rVV10 gives Lu$_2$CAt$_2$ (P-3m1, trigonal) an elastic stiffness c33 of 55.85 GPa, an elastic stiffness c44 of 8.84 GPa and an isotropic Poisson ratio (VRH) of 0.280.